Computed values

Within r²SCAN, In3Ho [Pm-3m, No. 221] is found to have a density of 8.73 g cm⁻³, an E_compound − E_competing phases of -81 meV atom⁻¹ and an electronic density of states at the Fermi level N(E_F) of 0.47 per eV per atom. Within r²SCAN, for the best-conducting or the mean polarisation, SnTi2C MAX phase is found to have a lowest plasmon resonance energy (max-conductivity or avg. polarization) of 16.18 eV. HfNaS2 [R-3m, No. 166] was studied in r²SCAN, where its magnetization M equals 0.00 μ_B/atom. Within r²SCAN+rVV10, CaZnSb2 [P21/m] is found to have a formation enthalpy of -0.62 eV per atom. AuLiF4 [C2/c, No. 15] was studied in HSE06, where its calculated minimum direct energy gap equals 4.35 eV. Within GGA-PBEsol, Sn3PtBa [I4mm, No. 107] is found to have an intrinsic (phonon-limited) resistivity along the easy transport direction at 300 K of 18.69 μΩ-cm, a ratio of the largest to the smallest principal resistivity of 1.43, a resistivity due to phonon scattering at 77 K, calculated with Ziman's formula of 4.21 μΩ-cm, a temperature coefficient of the phonon-limited resistivity at 300 K of 0.346 % per K, a τ_Drude(300 K) of 13.3 fs and a plasma frequency (PBEsol) of 4.21 eV. LaNaSe2 [R-3m, No. 166] was studied in HSE06, where its magnetization M equals 0.00 μ_B/atom. Mg4Al4Si3 [Immm] was studied in r²SCAN, where its solar absorptivity of a planar surface equals 24 %, its plasmonic FOM (−Re ε/Im ε) at 300 nm equals 2.16, its reflectivity at 300 nm equals 82 %, its visible light transmittance of a film 10 nm thick equals 18 % and its variation of reflectance R with polarisation at 300 nm equals 14 points. Within r²SCAN+D4, MoBTe3 [P-3m1] is found to have a calculated band gap of 0.95 eV. In experiments on GeAsSe (Pnna), the density is 5.03 g/cm³ (X-ray density, X-ray diffraction). Within r²SCAN, GeAsSe [Pnna, No. 52] is found to have a density of 4.64 g cm⁻³, an E_compound − E_competing phases of -22 meV atom⁻¹ and an atomisation energy per atom of 3.31 eV per atom. When Mn3B4 (Immm) is measured, the density is 6.12 g/cm³. Within r²SCAN, Mn3B4 [Immm, No. 71] is found to have a density of 6.07 g cm⁻³, an E_compound − E_competing phases of 20 meV atom⁻¹, an atomisation energy per atom of 5.31 eV per atom and an electronic density of states at the Fermi level N(E_F) of 0.26 per eV per atom. Within r²SCAN+rVV10 with independent particles and HSE06's gap, where absorption reaches 1 per μm, InCaBrCl2 [Cmcm, No. 63] (remark: by direct transitions alone, 0.09 eV above the indirect gap) is found to have a photon energy at which the absorption coefficient reaches 1 μm⁻¹ of 4.07 eV. Within r²SCAN, HgSrAs2O7 [P-1, No. 2] is found to have a density of 5.89 g cm⁻³, an E_compound − E_competing phases of -1 meV atom⁻¹ and an atomisation energy per atom of 4.20 eV per atom. Within HSE06+D3, LuI3 [R-3, No. 148] is found to have a mean atomic volume of 38.5 A^3/atom. Within isotropic Eliashberg theory in PBEsol, LiLuHg2 [Fm-3m] is found to have a superconducting critical temperature T_c from the isotropic Eliashberg equations of 1.8 K. HgNaF3 [P42/mmc, No. 131] was studied in r²SCAN, where its calculated band gap equals 2.29 eV. ZrGaS3 [P3m1, No. 156] (temperature: 300, mass of: Ga, mass: 45.6) was studied in Boltzmann equation in r²SCAN+rVV10, with Ga's mass set to 45.6, where its relative coherence contribution to the lattice thermal conductivity at 300 K (BTE, r2SCAN, one element's mass changed) equals 1 %, its r2SCAN BTE 4ph share of heat-carrying phonon scattering at T = 300 K with mass substitution on one element equals 9 % and its mean free path Λ_50 at which the normalized cumulative κ_lat reaches 0.5 (r²SCAN BTE, one element's mass modified, T = 300 K) equals 68.7 nm. TlHF2 [I4/mcm] was studied in r²SCAN, where its electron density-of-states effective mass equals 0.83 m_e, its smallest principal value of the conduction-band effective mass tensor equals 0.42 m_e, its m*_e along the heaviest axis equals 0.66 m_e, its energy of the next band above the CBM at the same k-point, relative to the CBM equals 1.53 eV, its hole density-of-states effective mass equals 1.18 m_e and its minimum eigenvalue of the hole effective-mass tensor equals 0.95 m_e. ThSbTe2 [Amm2, No. 38] was studied in r²SCAN, from the optical spectrum, where its free-carrier plasma frequency ω_p equals 5.08 eV. HgSbF3 [R3m, No. 160] was studied in rev-vdW-DF2, where its mean atomic volume equals 21.9 A^3/atom. Ta6NbAl [Pm-3] was studied in r²SCAN, from the Fermi surface, where its mean plasma frequency equals 3.02 eV. As measured, PtZnF6 (R-3) has a density of 6.31 g/cm³ (LiSbF6 type, powder). PtZnF6 [R-3, No. 148] was studied in r²SCAN, where its density equals 6.32 g cm⁻³, its E_compound − E_competing phases equals -85 meV atom⁻¹ and its atomisation energy per atom equals 3.51 eV per atom. Within r²SCAN, NaBiS2 [Fd-3m] is found to have a highest hole effective mass in any crystal direction of 1.80 m_e, a splitting between the top two valence bands at the VBM of 0.18 eV, a smallest vertical gap to the next band up among states near the conduction band edge of 0.17 eV, a minimum splitting between the top two valence bands near the VBM of 0.00 eV, a splitting between the spin-up and spin-down conduction band minima of 0.00 eV and a depth of the highest opposite-spin valence state below the valence band maximum of 0.00 eV. In experiments on NaN3 (R-3m), the density is 1.8 g/cm³. Within r²SCAN, NaN3 [I4/mcm, No. 140] is found to have a density of 2.17 g cm⁻³, an E_compound − E_competing phases of 21 meV atom⁻¹ and an atomisation energy per atom of 3.97 eV per atom. LuSbO4 [I41/a, No. 88] was studied in r²SCAN, where its mean atomic volume equals 12.1 A^3/atom. Within r²SCAN+rVV10, NH4InBr2 [P-42m, No. 111] is found to have a magnetization M of 0.00 μ_B/atom. Within r²SCAN, MoW2Cs6O12 [C2/c, No. 15] is found to have a static ε_r of 7.8. Within r²SCAN, ScAl3B4O12 [R32, No. 155] is found to have a mean atomic volume of 8.7 A^3/atom. Within r²SCAN, PaUCo2 [P213] (remark: the magnetic order is undecided) is found to have a largest local moment of 0.29 μ_B, a μ_0M of 0.04 T, a magnitude of the spin polarisation of the Fermi-level density of states of 9 % and an energy of the lowest non-ferromagnetic order relative to the ferromagnetic state of 1 meV per magnetic atom. Na2Sm3Hg2Tl2 [I4/mmm] was studied in r²SCAN, where its density equals 8.65 g cm⁻³ and its electronic density of states at the Fermi level N(E_F) equals 0.619 per eV per atom. Within optB86b-vdW, ZnC2N3 [P-1, No. 2] is found to have a magnetization M of 0.00 μ_B/atom. Within r²SCAN+rVV10, from the optical spectrum, Y3Si2C2 [Cmmm, No. 65] is found to have a free-carrier plasma frequency ω_p of 3.07 eV.